First-principles data

TASK run on RbNaBe2F6 (P21) finished: calculated difference between the minimum direct gap and the fundamental gap with the TASK functional = 0.00 eV
TASK run on Li2SrSiO4 (I-42m) finished: calculated difference between the minimum direct gap and the fundamental gap with the TASK functional = 0.43 eV
TASK run on CaLuAlO4 (Aem2) finished: calculated difference between the minimum direct gap and the fundamental gap with the TASK functional = 0.00 eV
TASK run on CaYAlO4 (I4mm) finished: calculated difference between the minimum direct gap and the fundamental gap with the TASK functional = 0.59 eV
TASK run on cadmium cyanamide (CdCN2) (R-3m) finished: calculated difference between the minimum direct gap and the fundamental gap with the TASK functional = 0.59 eV
TASK run on Ag2InGaS4 (I-4) finished: calculated difference between the minimum direct gap and the fundamental gap with the TASK functional = 0.00 eV
TASK run on Ba3SrNb2O9 (P321) finished: calculated difference between the minimum direct gap and the fundamental gap with the TASK functional = 0.09 eV
TASK run on K2GaF5 (I4mm) finished: calculated difference between the minimum direct gap and the fundamental gap with the TASK functional = 0.05 eV
TASK run on Ag3SO4 (Fm-3m) finished: calculated difference between the minimum direct gap and the fundamental gap with the TASK functional = 0.01 eV
TASK run on TlLuSe2 (R-3m) finished: calculated difference between the minimum direct gap and the fundamental gap with the TASK functional = 1.40 eV
TASK run on LiYS2 (R-3m) finished: calculated difference between the minimum direct gap and the fundamental gap with the TASK functional = 1.03 eV
TASK run on LiAl2BrCl6 (Cc) finished: calculated difference between the minimum direct gap and the fundamental gap with the TASK functional = 0.01 eV
TASK run on YSnF7 (P2_1) finished: calculated difference between the minimum direct gap and the fundamental gap with the TASK functional = 0.00 eV
TASK run on lithium thioindate (LiInS2) (Pna2_1) finished: calculated difference between the minimum direct gap and the fundamental gap with the TASK functional = 0.00 eV
TASK run on KCuHfSe3 (Cmcm) finished: calculated difference between the minimum direct gap and the fundamental gap with the TASK functional = 0.00 eV
TASK run on elpasolite Cs2LiLaCl6 (Fm-3m) finished: calculated difference between the minimum direct gap and the fundamental gap with the TASK functional = 0.00 eV